1. chlorinated m-HfO2(-111) (2.3 terminal Cl/nm², 6.9 bridging Cl/nm²), reaction Ru(dmbd)(CO)3 → Ru(dmbd)(CO)2* + CO (Ru(dmbd)(CO)3 = tricarbonyl(2,3-dimethylbutadiene)ruthenium), 1.31 nm² cell: HSE06-D3(BJ)//r2SCAN+rVV10 (remark: r2SCAN+rVV10 missed its lab check on barriers; includes the strain of a crowded layer) energy barrier with respect to the adsorbed state 1.73 eV, transition-state energy referenced to the reactants at infinite separation 0.99 eV
2. (101) surface of α-cristobalite SiO2 with an areal chlorine density of 4.9 nm⁻², reaction RuCp2 → Ru(C5H5)* + C5H5* (opening one of the surface's Si-O bonds; RuCp2 = bis(cyclopentadienyl)ruthenium), 1.63 nm² cell: r2SCAN+rVV10 (remark: this method missed its lab check on barriers; other bonds change too) energy barrier with respect to the adsorbed state 5.89 eV, transition-state energy referenced to the reactants at infinite separation 5.39 eV